Formula & Symmetry & Method & States at the Fermi level [per eV per atom] \\
\hline
Fe$_3$Ni$_{12}$Cu & P4/mmm, no. 123 & r2SCAN & 0.62 \\
La$_2$CuN$_2$ & I4/mmm, no. 139 & r2SCAN & 0.30 \\
MnY3C3 & Cmcm & r2SCAN & 0.36 \\
Ca2RhIn8 & P4/mmm & r2SCAN & 0.37 \\
V$_3$Rh & Immm, no. 71 & r2SCAN & 0.82 \\
Sr$_3$PtGa$_3$ & C2/m, no. 12 & r2SCAN & 0.48 \\
HfZrTi & P-6m2, no. 187 & r2SCAN & 0.86 \\
YTa$_2$Si$_2$ & I4/mmm, no. 139 & r2SCAN & 0.31 \\